{"formula": "CsLiMgH4", "sg": "I4/mmm", "xc": "r2SCAN", "volume [Å³ per atom]": 14.1}
{"formula": "LiTi(HF2)F4", "sg": "C2/c", "xc": "HSEsol", "energy of formation [eV per atom]": -3.08}